Relaxed structures from a DFT study of Au at the Σ11 (332)[1-10] symmetric tilt grain boundary in bcc Mo

They can include metastable forms and reference structures, such as a clean host or a free molecule. Learned potentials proposed many of the starting structures, and made any amorphous part.

A periodic cell (AuMo151), relaxed in r2SCAN with the first 24 atoms held:
152
Lattice="8.9117 5.225 0 -8.9117 5.225 0 0 0 25.9668" pbc="T T T"
Mo 0 1.098 0.653
Mo -4.456 6.323 0.653
Mo 0 6.323 0.653
Mo 4.456 6.323 0.653
Mo -6.684 4.911 0.96
Mo -2.228 4.911 0.96
Mo 2.228 4.911 0.96
Mo 6.684 4.911 0.96
Mo -4.456 3.46 1.868
Mo 0 3.46 1.868
Mo 4.456 3.46 1.868
Mo 0 8.685 1.868
Mo 0 0.848 24.099
Mo -4.456 6.073 24.099
Mo 0 6.073 24.099
Mo 4.456 6.073 24.099
Mo -2.228 2.299 25.007
Mo 2.228 2.299 25.007
Mo -2.228 7.524 25.007
Mo 2.228 7.524 25.007
Mo -4.456 3.711 25.314
Mo 0 3.711 25.314
Mo 4.456 3.711 25.314
Mo 0 8.936 25.314
Mo -2.229 2.025 2.452
Mo 2.227 2.024 2.45
Mo -2.228 7.249 2.451
Mo 2.227 7.249 2.451
Mo 0 0.581 3.148
Mo -4.456 5.805 3.147
Mo 0 5.805 3.148
Mo 4.456 5.806 3.147
Mo -6.684 4.394 3.782
Mo -2.227 4.394 3.784
Mo 2.226 4.395 3.782
Mo 6.685 4.395 3.782
Mo -4.457 2.96 4.491
Mo 0 2.959 4.49
Mo 4.455 2.96 4.487
Mo -0.001 8.185 4.491
Mo -2.226 1.535 5.14
Mo 2.23 1.535 5.139
Mo -2.226 6.76 5.138
Mo 2.23 6.759 5.139
Mo 0.001 0.103 5.817
Mo -4.456 5.327 5.816
Mo 0.002 5.329 5.819
Mo 4.456 5.328 5.817
Mo -2.224 3.9 6.487
Mo 2.227 3.9 6.489
Mo -2.225 9.126 6.49
Mo 2.227 9.124 6.486
Mo -4.452 7.704 7.14
Mo 0.004 2.47 7.16
Mo 0.003 7.695 7.159
Mo 4.46 7.696 7.159
Mo -6.686 6.263 7.842
Mo -2.223 6.264 7.841
Mo 2.229 6.263 7.841
Mo 6.687 6.263 7.839
Mo -4.453 4.841 8.472
Mo -0.006 4.843 8.495
Mo 4.458 4.837 8.489
Mo 0.015 10.066 8.495
Mo -2.229 3.407 9.184
Mo 2.229 3.408 9.196
Mo -2.22 8.633 9.194
Mo 2.237 8.63 9.185
Mo 0.003 1.993 9.829
Mo -4.454 7.221 9.753
Mo 0.004 7.218 9.828
Mo 4.461 7.187 9.819
Mo 2.233 5.763 10.53
Mo 6.688 5.762 10.528
Mo -6.642 5.802 10.564
Mo -2.258 5.802 10.563
Mo -4.452 4.276 11.077
Mo -0.029 4.349 11.091
Mo 4.463 4.314 11.119
Mo 0.039 9.573 11.091
Mo -2.245 2.914 12.036
Mo 2.255 8.139 12.033
Mo 2.105 2.918 12.105
Mo -2.094 8.145 12.105
Mo -0.018 1.504 12.326
Au -4.449 6.689 12.335
Mo 0.025 6.728 12.326
Mo 4.46 6.716 12.332
Mo 4.456 4.103 13.642
Mo -4.453 4.155 13.623
Mo -0.008 4.161 13.621
Mo 0.013 9.387 13.62
Mo -6.667 5.577 13.975
Mo -2.238 5.576 13.979
Mo 2.243 5.553 13.989
Mo 6.675 5.553 13.988
Mo 0.012 1.794 14.841
Mo -0.008 7.019 14.839
Mo 4.46 6.997 14.841
Mo -4.453 6.996 14.921
Mo -2.23 3.219 15.431
Mo 2.232 3.204 15.45
Mo -2.228 8.431 15.448
Mo 2.235 8.444 15.43
Mo -4.454 4.654 16.148
Mo 0 4.655 16.133
Mo 4.458 4.651 16.137
Mo 0.006 9.881 16.133
Mo -6.687 6.057 16.781
Mo -2.22 6.057 16.78
Mo 2.229 6.059 16.769
Mo 6.687 6.06 16.771
Mo 0.002 2.267 17.477
Mo -4.452 7.505 17.505
Mo 0.004 7.493 17.477
Mo 4.459 7.493 17.474
Mo -2.224 3.688 18.128
Mo 2.227 3.692 18.134
Mo -2.223 8.917 18.133
Mo 2.226 8.913 18.128
Mo -4.453 5.114 18.811
Mo 0.004 5.115 18.808
Mo 4.458 5.121 18.809
Mo 0.002 10.34 18.808
Mo -2.226 1.317 19.477
Mo 2.228 1.315 19.483
Mo -2.225 6.539 19.483
Mo 2.229 6.542 19.478
Mo -4.454 2.742 20.149
Mo 0 2.741 20.15
Mo 4.457 2.74 20.153
Mo 0.001 7.965 20.15
Mo -6.682 4.168 20.827
Mo -2.226 4.168 20.827
Mo 2.229 4.169 20.83
Mo 6.686 4.168 20.83
Mo -0.001 0.365 21.476
Mo -4.456 5.587 21.478
Mo 0 5.589 21.476
Mo 4.456 5.59 21.475
Mo -2.227 1.795 22.183
Mo 2.228 1.794 22.184
Mo -2.225 7.019 22.184
Mo 2.229 7.02 22.183
Mo -4.456 3.202 22.819
Mo -0.001 3.202 22.82
Mo 4.456 3.201 22.821
Mo 0.001 8.427 22.82
Mo -6.685 4.647 23.515
Mo -2.227 4.647 23.515
Mo 2.227 4.647 23.514
Mo 6.683 4.648 23.513

A periodic cell (AuMo151), relaxed in r2SCAN with the first 24 atoms held:
152
Lattice="8.9117 5.225 0 -8.9117 5.225 0 0 0 25.9668" pbc="T T T"
Mo 0 1.098 0.653
Mo -4.456 6.323 0.653
Mo 0 6.323 0.653
Mo 4.456 6.323 0.653
Mo -6.684 4.911 0.96
Mo -2.228 4.911 0.96
Mo 2.228 4.911 0.96
Mo 6.684 4.911 0.96
Mo -4.456 3.46 1.868
Mo 0 3.46 1.868
Mo 4.456 3.46 1.868
Mo 0 8.685 1.868
Mo 0 0.848 24.099
Mo -4.456 6.073 24.099
Mo 0 6.073 24.099
Mo 4.456 6.073 24.099
Mo -2.228 2.299 25.007
Mo 2.228 2.299 25.007
Mo -2.228 7.524 25.007
Mo 2.228 7.524 25.007
Mo -4.456 3.711 25.314
Mo 0 3.711 25.314
Mo 4.456 3.711 25.314
Mo 0 8.936 25.314
Mo -2.228 2.007 2.447
Mo 2.227 2.003 2.444
Mo -2.229 7.229 2.446
Mo 2.225 7.23 2.446
Mo 4.455 5.786 3.15
Mo -0.002 0.558 3.152
Mo -4.457 5.784 3.152
Mo -0.001 5.784 3.151
Mo -6.684 4.361 3.785
Mo -2.227 4.362 3.786
Mo 2.229 4.362 3.784
Mo 6.683 4.362 3.783
Mo -4.459 2.922 4.487
Mo -0.002 2.923 4.488
Mo 4.453 2.921 4.487
Mo -0.001 8.148 4.49
Mo -2.225 1.488 5.148
Mo 2.224 1.487 5.141
Mo -2.224 6.714 5.143
Mo 2.224 6.713 5.146
Mo -0.004 0.049 5.816
Mo -4.456 5.272 5.816
Mo 0.003 5.274 5.817
Mo 4.455 5.282 5.802
Mo -2.225 3.84 6.489
Mo 2.224 3.84 6.495
Mo -2.227 9.065 6.495
Mo 2.223 9.065 6.49
Mo -4.456 7.626 7.136
Mo 0.01 2.407 7.165
Mo -0.01 7.634 7.165
Mo 4.456 7.624 7.154
Mo -6.692 6.187 7.836
Mo -2.223 6.189 7.835
Mo 2.221 6.193 7.856
Mo 6.687 6.193 7.855
Mo 4.454 4.771 8.415
Mo -4.456 4.726 8.468
Mo 0.002 4.769 8.491
Mo -0.004 9.994 8.491
Mo -2.224 3.318 9.192
Mo 2.267 3.339 9.217
Mo 2.223 8.543 9.192
Mo -2.266 8.563 9.215
Mo -4.458 7.002 9.73
Mo 0.027 1.903 9.792
Mo -0.03 7.128 9.794
Mo 4.455 7.098 9.81
Mo -6.672 5.649 10.623
Mo -2.238 5.648 10.627
Mo 2.163 5.681 10.648
Mo 6.753 5.684 10.652
Au 4.46 4.124 11.005
Mo -4.457 4.201 11.012
Mo 0.004 4.23 11.013
Mo -0.003 9.454 11.012
Mo 0.019 1.501 12.298
Mo -4.449 6.732 12.267
Mo -0.007 6.724 12.3
Mo 4.461 6.669 12.306
Mo -2.231 2.86 12.587
Mo 2.235 2.887 12.604
Mo -2.217 8.11 12.604
Mo 2.25 8.084 12.584
Mo -4.443 4.289 13.537
Mo 0.015 4.296 13.55
Mo 0.007 9.522 13.548
Mo 4.465 4.281 13.596
Mo -6.668 5.729 14.082
Mo -2.225 5.73 14.084
Mo 2.236 5.715 14.099
Mo 6.694 5.715 14.096
Mo 0.012 1.929 14.804
Mo -4.447 7.156 14.802
Mo 0.006 7.154 14.805
Mo 4.464 7.151 14.794
Mo -2.22 3.324 15.438
Mo 2.234 3.323 15.449
Mo -2.216 8.549 15.449
Mo 2.239 8.549 15.436
Mo -4.447 4.755 16.135
Mo 0.006 4.753 16.142
Mo 0.01 9.979 16.142
Mo 4.464 4.768 16.16
Mo -6.677 6.162 16.785
Mo -2.221 6.162 16.785
Mo 2.233 6.166 16.791
Mo 6.692 6.167 16.79
Mo 0.006 2.359 17.476
Mo -4.449 7.586 17.474
Mo 0.009 7.584 17.475
Mo 4.462 7.592 17.476
Mo -2.222 3.774 18.135
Mo 2.233 3.773 18.14
Mo -2.222 8.997 18.14
Mo 2.234 8.999 18.136
Mo -4.45 5.195 18.811
Mo 0.004 5.193 18.812
Mo 4.46 5.193 18.813
Mo 0.005 10.418 18.812
Mo -2.224 1.387 19.488
Mo 2.232 1.387 19.484
Mo -2.225 6.612 19.485
Mo 2.231 6.612 19.488
Mo -4.453 2.8 20.149
Mo 0.002 2.799 20.151
Mo 4.459 2.798 20.153
Mo 0.003 8.024 20.151
Mo -6.681 4.221 20.831
Mo -2.226 4.221 20.831
Mo 2.229 4.22 20.832
Mo 6.687 4.22 20.832
Mo 0.002 0.405 21.48
Mo -4.455 5.631 21.48
Mo 0 5.631 21.481
Mo 4.457 5.63 21.481
Mo -2.227 1.831 22.184
Mo 2.229 1.83 22.184
Mo -2.225 7.055 22.184
Mo 2.23 7.055 22.184
Mo -4.455 3.227 22.822
Mo 0 3.226 22.821
Mo 4.456 3.227 22.821
Mo 0.001 8.452 22.822
Mo -6.683 4.667 23.515
Mo -2.228 4.667 23.516
Mo 2.228 4.666 23.516
Mo 6.684 4.666 23.516

A periodic cell (AuMo151), relaxed in r2SCAN with the first 24 atoms held:
152
Lattice="8.9117 5.225 0 -8.9117 5.225 0 0 0 25.9668" pbc="T T T"
Mo 0 1.098 0.653
Mo -4.456 6.323 0.653
Mo 0 6.323 0.653
Mo 4.456 6.323 0.653
Mo -6.684 4.911 0.96
Mo -2.228 4.911 0.96
Mo 2.228 4.911 0.96
Mo 6.684 4.911 0.96
Mo -4.456 3.46 1.868
Mo 0 3.46 1.868
Mo 4.456 3.46 1.868
Mo 0 8.685 1.868
Mo 0 0.848 24.099
Mo -4.456 6.073 24.099
Mo 0 6.073 24.099
Mo 4.456 6.073 24.099
Mo -2.228 2.299 25.007
Mo 2.228 2.299 25.007
Mo -2.228 7.524 25.007
Mo 2.228 7.524 25.007
Mo -4.456 3.711 25.314
Mo 0 3.711 25.314
Mo 4.456 3.711 25.314
Mo 0 8.936 25.314
Mo -2.229 2.031 2.453
Mo 2.228 2.033 2.453
Mo -2.228 7.256 2.452
Mo 2.227 7.257 2.455
Mo 0.001 0.588 3.149
Mo -4.455 5.813 3.149
Mo 0 5.814 3.15
Mo 4.455 5.812 3.148
Mo -6.683 4.406 3.783
Mo -2.227 4.405 3.786
Mo 2.227 4.404 3.784
Mo 6.685 4.405 3.785
Mo -4.453 2.973 4.493
Mo -0.002 2.973 4.492
Mo 4.459 2.974 4.492
Mo -0.004 8.2 4.492
Mo -2.226 1.549 5.138
Mo 2.231 1.553 5.141
Mo -2.226 6.776 5.144
Mo 2.231 6.779 5.14
Mo 0.005 0.123 5.82
Mo -4.457 5.348 5.819
Mo 0.003 5.348 5.82
Mo 4.455 5.347 5.82
Mo -6.677 3.921 6.488
Mo -2.225 3.925 6.496
Mo 2.225 3.921 6.489
Mo 6.687 3.922 6.495
Mo -0.002 2.495 7.16
Mo -4.452 7.722 7.163
Mo 0.005 7.722 7.162
Mo 4.466 7.72 7.161
Mo -6.679 6.293 7.843
Mo -2.226 6.292 7.839
Mo 2.229 6.294 7.843
Mo 6.686 6.29 7.843
Mo -4.447 4.874 8.495
Mo -0.001 4.874 8.496
Mo 4.45 4.875 8.483
Mo 0.016 10.1 8.483
Mo -2.222 3.43 9.2
Mo 2.215 3.434 9.187
Mo -2.223 8.671 9.19
Mo 2.251 8.659 9.189
Mo -0.007 2.033 9.833
Mo -4.455 7.257 9.82
Mo 0.006 7.258 9.819
Mo 4.471 7.259 9.833
Mo -6.656 5.821 10.537
Mo 2.211 5.821 10.537
Mo 6.69 5.784 10.542
Mo -2.223 5.833 10.551
Mo -4.44 4.392 11.122
Mo -0.002 4.392 11.121
Mo 4.396 4.398 11.081
Mo 0.071 9.623 11.084
Mo -2.225 2.934 12.045
Mo 2.224 2.907 12.003
Mo 2.237 8.131 12.003
Au -2.226 8.436 12.206
Mo -0.006 1.509 12.329
Mo 4.471 6.734 12.328
Mo -4.433 6.753 12.337
Mo -0.021 6.753 12.336
Mo -4.48 4.116 13.629
Mo 0.019 4.117 13.627
Mo 4.449 4.12 13.65
Mo 0.005 9.344 13.652
Mo -6.697 5.539 13.947
Mo -2.228 5.501 13.871
Mo 2.241 5.539 13.947
Mo 6.684 5.591 14.017
Mo 0.002 1.76 14.854
Mo -4.476 6.964 14.859
Mo 0.017 6.963 14.859
Mo 4.451 6.984 14.853
Mo -2.228 3.197 15.419
Mo 2.232 3.191 15.44
Mo -2.229 8.404 15.406
Mo 2.223 8.414 15.442
Mo -4.455 4.632 16.132
Mo -0.001 4.631 16.132
Mo 4.449 4.63 16.137
Mo 0.006 9.855 16.136
Mo -6.686 6.043 16.774
Mo -2.23 6.041 16.759
Mo 2.227 6.043 16.775
Mo 6.682 6.039 16.77
Mo -0.003 2.249 17.475
Mo -4.452 7.475 17.474
Mo -0.003 7.474 17.473
Mo 4.46 7.474 17.475
Mo -2.229 3.675 18.125
Mo 2.225 3.673 18.127
Mo -2.229 8.895 18.116
Mo 2.228 8.898 18.127
Mo -4.455 5.1 18.801
Mo -0.002 5.101 18.801
Mo 4.456 5.101 18.805
Mo 0 10.326 18.804
Mo -6.684 6.528 19.476
Mo -2.228 6.527 19.474
Mo 2.227 6.528 19.476
Mo 6.683 6.528 19.476
Mo -4.456 2.73 20.149
Mo -0.001 2.729 20.149
Mo 4.456 2.729 20.147
Mo -0.002 7.954 20.148
Mo -6.683 4.158 20.825
Mo -2.228 4.16 20.824
Mo 2.227 4.158 20.825
Mo 6.684 4.157 20.825
Mo -0.001 0.356 21.474
Mo -4.457 5.582 21.474
Mo -0.001 5.582 21.474
Mo 4.454 5.581 21.475
Mo -2.227 1.787 22.18
Mo 2.229 1.788 22.182
Mo -2.227 7.014 22.182
Mo 2.229 7.013 22.182
Mo -4.456 3.197 22.817
Mo -0.001 3.197 22.818
Mo 4.455 3.197 22.817
Mo -0.001 8.422 22.817
Mo -6.684 4.643 23.514
Mo -2.229 4.644 23.513
Mo 2.227 4.643 23.514
Mo 6.683 4.644 23.514

A periodic cell (AuMo151), relaxed in r2SCAN with the first 24 atoms held:
152
Lattice="8.9117 5.225 0 -8.9117 5.225 0 0 0 25.9668" pbc="T T T"
Mo 0 1.098 0.653
Mo -4.456 6.323 0.653
Mo 0 6.323 0.653
Mo 4.456 6.323 0.653
Mo -6.684 4.911 0.96
Mo -2.228 4.911 0.96
Mo 2.228 4.911 0.96
Mo 6.684 4.911 0.96
Mo -4.456 3.46 1.868
Mo 0 3.46 1.868
Mo 4.456 3.46 1.868
Mo 0 8.685 1.868
Mo 0 0.848 24.099
Mo -4.456 6.073 24.099
Mo 0 6.073 24.099
Mo 4.456 6.073 24.099
Mo -2.228 2.299 25.007
Mo 2.228 2.299 25.007
Mo -2.228 7.524 25.007
Mo 2.228 7.524 25.007
Mo -4.456 3.711 25.314
Mo 0 3.711 25.314
Mo 4.456 3.711 25.314
Mo 0 8.936 25.314
Mo -2.229 7.246 2.445
Mo -2.229 2.022 2.456
Mo 2.227 2.02 2.452
Mo 2.226 7.246 2.451
Mo -0.002 0.577 3.15
Mo -4.455 5.804 3.152
Mo -0.002 5.803 3.152
Mo 4.456 5.801 3.15
Mo -6.683 4.388 3.785
Mo -2.228 4.389 3.79
Mo 2.228 4.389 3.785
Mo 6.684 4.386 3.783
Mo -4.459 2.956 4.492
Mo -0.001 2.955 4.493
Mo 4.455 2.954 4.493
Mo -0.001 8.179 4.493
Mo -2.227 1.529 5.146
Mo 2.224 1.527 5.141
Mo -2.226 6.753 5.142
Mo 2.233 6.753 5.141
Mo -0.004 0.095 5.816
Mo -4.456 5.32 5.821
Mo 0.001 5.32 5.821
Mo 4.46 5.32 5.817
Mo -2.228 3.891 6.492
Mo 2.221 3.893 6.496
Mo -2.228 9.112 6.495
Mo 2.235 9.117 6.496
Mo -0.007 2.465 7.167
Mo -4.459 7.689 7.154
Mo 0.007 7.69 7.154
Mo 4.466 7.689 7.166
Mo 6.686 6.234 7.848
Mo -6.692 6.252 7.832
Mo -2.23 6.264 7.826
Mo 2.238 6.251 7.834
Mo -4.436 4.838 8.498
Mo -0.018 4.84 8.496
Mo 4.466 4.83 8.486
Mo -0.005 10.055 8.486
Mo -2.227 3.375 9.226
Mo 2.216 3.399 9.181
Mo -2.226 8.582 9.228
Mo 2.246 8.624 9.181
Mo 0.004 1.972 9.83
Mo -4.512 7.225 9.799
Mo 0.058 7.228 9.8
Mo 4.457 7.197 9.829
Mo -6.689 5.755 10.537
Mo 2.238 5.755 10.538
Mo 6.687 5.731 10.566
Au -2.226 5.88 10.738
Mo -4.505 4.288 11.088
Mo 0.053 4.286 11.086
Mo 4.447 4.316 11.067
Mo 0.016 9.541 11.067
Mo -2.224 2.947 12.009
Mo 2.256 2.853 12.089
Mo 2.205 8.078 12.092
Mo -0.016 1.479 12.331
Mo -4.43 6.692 12.308
Mo -0.02 6.689 12.307
Mo 4.477 6.705 12.332
Mo -2.223 8.14 12.645
Mo -4.466 4.154 13.611
Mo 0.014 4.155 13.612
Mo 4.472 4.18 13.601
Mo -0.013 9.406 13.6
Mo -6.675 5.596 13.988
Mo -2.225 5.587 14.001
Mo 2.224 5.595 13.986
Mo 6.686 5.659 14.012
Mo 0.013 1.82 14.842
Mo -4.469 7.044 14.814
Mo 0.017 7.045 14.813
Mo 4.446 7.044 14.842
Mo -2.227 3.238 15.436
Mo 2.239 3.237 15.434
Mo 2.222 8.462 15.434
Mo -2.225 8.454 15.454
Mo -4.453 4.679 16.129
Mo 0.003 4.678 16.129
Mo 4.459 4.676 16.132
Mo 0.003 9.9 16.132
Mo -6.68 6.083 16.776
Mo -2.226 6.081 16.763
Mo 2.227 6.082 16.775
Mo 6.685 6.086 16.779
Mo 0.007 2.287 17.471
Mo -4.452 7.513 17.474
Mo 0.002 7.512 17.473
Mo 4.455 7.512 17.473
Mo -2.227 3.707 18.128
Mo 2.231 3.71 18.126
Mo -2.227 8.933 18.131
Mo 2.229 8.934 18.126
Mo -4.45 5.132 18.801
Mo -0.001 5.132 18.802
Mo 4.457 5.133 18.807
Mo 0.002 10.358 18.807
Mo -2.226 1.335 19.476
Mo 2.229 1.331 19.476
Mo -2.226 6.556 19.478
Mo 2.229 6.556 19.477
Mo -4.456 2.753 20.148
Mo 0.001 2.753 20.147
Mo 4.454 2.751 20.146
Mo 0.002 7.977 20.146
Mo -6.682 4.179 20.824
Mo -2.227 4.181 20.828
Mo 2.229 4.179 20.825
Mo 6.685 4.178 20.826
Mo -0.001 0.373 21.474
Mo -4.457 5.598 21.473
Mo -0.001 5.598 21.474
Mo 4.456 5.598 21.474
Mo -2.227 1.802 22.182
Mo 2.229 1.801 22.182
Mo -2.227 7.029 22.182
Mo 2.228 7.027 22.183
Mo -4.457 3.207 22.819
Mo 0.001 3.207 22.818
Mo 4.455 3.207 22.819
Mo 0.001 8.431 22.819
Mo -6.685 4.652 23.514
Mo -2.229 4.651 23.513
Mo 2.228 4.651 23.513
Mo 6.683 4.652 23.515

A periodic cell (AuMo151), relaxed in r2SCAN with the first 24 atoms held:
152
Lattice="8.9117 5.225 0 -8.9117 5.225 0 0 0 25.9668" pbc="T T T"
Mo 0 1.098 0.653
Mo -4.456 6.323 0.653
Mo 0 6.323 0.653
Mo 4.456 6.323 0.653
Mo -6.684 4.911 0.96
Mo -2.228 4.911 0.96
Mo 2.228 4.911 0.96
Mo 6.684 4.911 0.96
Mo -4.456 3.46 1.868
Mo 0 3.46 1.868
Mo 4.456 3.46 1.868
Mo 0 8.685 1.868
Mo 0 0.848 24.099
Mo -4.456 6.073 24.099
Mo 0 6.073 24.099
Mo 4.456 6.073 24.099
Mo -2.228 2.299 25.007
Mo 2.228 2.299 25.007
Mo -2.228 7.524 25.007
Mo 2.228 7.524 25.007
Mo -4.456 3.711 25.314
Mo 0 3.711 25.314
Mo 4.456 3.711 25.314
Mo 0 8.936 25.314
Mo -2.229 2.015 2.454
Mo 2.228 2.019 2.452
Mo -2.229 7.247 2.457
Mo 2.228 7.244 2.453
Mo -4.46 5.8 3.148
Mo 0.001 5.801 3.149
Mo 0.002 0.575 3.154
Mo 4.454 5.8 3.154
Mo -6.682 4.385 3.784
Mo -2.227 4.388 3.786
Mo 2.228 4.385 3.784
Mo 6.685 4.384 3.787
Mo 4.457 2.949 4.493
Mo -4.457 2.952 4.492
Mo -0.001 2.951 4.49
Mo -0.003 8.175 4.494
Mo -2.227 1.526 5.142
Mo -2.228 6.744 5.142
Mo 2.235 1.523 5.152
Mo 2.223 6.749 5.152
Mo 0 0.091 5.81
Mo -4.457 5.314 5.818
Mo 0.004 5.315 5.818
Mo 4.457 5.316 5.811
Mo -2.226 3.869 6.488
Mo 2.23 3.882 6.485
Mo -2.227 9.112 6.487
Mo 2.227 9.107 6.487
Mo 0.001 2.458 7.162
Mo -4.435 7.692 7.178
Mo -0.018 7.692 7.177
Mo 4.46 7.683 7.163
Mo -6.694 6.243 7.831
Mo -2.228 6.216 7.835
Mo 2.242 6.241 7.831
Mo 6.685 6.227 7.848
Mo -4.469 4.817 8.481
Mo 0.019 4.817 8.482
Mo 4.439 4.838 8.487
Mo 0.021 10.064 8.488
Mo -2.225 3.402 9.189
Mo 2.222 3.373 9.205
Mo 2.239 8.598 9.204
Au -2.226 8.543 9.453
Mo -0.001 1.984 9.829
Mo -4.552 7.143 9.805
Mo 0.099 7.143 9.806
Mo 4.464 7.208 9.827
Mo -2.225 5.786 10.524
Mo -6.708 5.723 10.581
Mo 2.256 5.722 10.581
Mo 6.685 5.849 10.566
Mo 4.511 4.302 11.047
Mo -0.049 9.527 11.045
Mo -4.442 4.291 11.083
Mo -0.008 4.291 11.081
Mo -2.223 2.939 12.087
Mo 2.234 2.861 12.131
Mo 2.229 8.081 12.134
Mo -0.02 1.477 12.332
Mo -4.444 6.694 12.282
Mo -0.009 6.693 12.283
Mo 4.478 6.701 12.33
Mo -2.224 8.065 12.627
Mo -4.472 4.195 13.617
Mo 0.021 4.197 13.617
Mo 4.459 4.192 13.587
Mo 0.004 9.419 13.584
Mo -6.684 5.613 14.014
Mo -2.225 5.604 14.02
Mo 2.236 5.61 14.008
Mo 6.688 5.661 14.029
Mo 0.012 1.844 14.825
Mo -4.462 7.067 14.804
Mo 0.012 7.068 14.804
Mo 4.449 7.069 14.824
Mo -2.227 3.255 15.431
Mo 2.238 3.251 15.438
Mo -2.224 8.47 15.44
Mo 2.223 8.476 15.438
Mo -4.451 4.692 16.133
Mo 0.003 4.692 16.132
Mo 4.46 4.689 16.129
Mo 0.002 9.914 16.128
Mo -6.68 6.098 16.774
Mo -2.226 6.097 16.767
Mo 2.229 6.098 16.773
Mo 6.685 6.099 16.773
Mo 0.005 2.3 17.469
Mo -4.45 7.526 17.468
Mo 0 7.526 17.467
Mo 4.456 7.524 17.469
Mo -2.226 3.719 18.129
Mo 2.232 3.722 18.127
Mo -2.226 8.945 18.129
Mo 2.228 8.947 18.127
Mo -4.452 5.142 18.803
Mo 0 5.142 18.803
Mo 4.458 5.142 18.806
Mo 0.002 10.367 18.806
Mo -2.227 1.344 19.474
Mo 2.228 1.341 19.475
Mo -2.226 6.566 19.477
Mo 2.229 6.566 19.475
Mo -4.456 2.761 20.147
Mo 0.001 2.761 20.146
Mo 4.454 2.76 20.144
Mo 0.002 7.985 20.145
Mo -6.683 4.186 20.825
Mo -2.227 4.187 20.828
Mo 2.229 4.186 20.826
Mo 6.685 4.185 20.824
Mo -0.001 0.379 21.473
Mo -4.456 5.604 21.473
Mo -0.001 5.604 21.473
Mo 4.455 5.604 21.472
Mo -2.227 1.807 22.181
Mo 2.229 1.806 22.181
Mo -2.227 7.034 22.18
Mo 2.228 7.032 22.182
Mo -4.457 3.21 22.818
Mo 0 3.21 22.818
Mo 4.456 3.21 22.818
Mo -0.001 8.435 22.819
Mo -6.685 4.654 23.511
Mo -2.229 4.654 23.511
Mo 2.228 4.653 23.512
Mo 6.682 4.654 23.514
